Simulation summary

crystal  space group  functional  shear modulus of elasticity [GPa]  Young's modulus (Y) [GPa]
LaCu4  I-4m2, No. 119  DFT (PBEsol)  33  89
SnGe2O6  C2/c  r2SCAN meta-GGA  50  124
TiNi3Al2  P-3m1, No. 164  DFT (PBEsol)  74  195
Pt5Ag6  C2/m  r2SCAN meta-GGA  48  131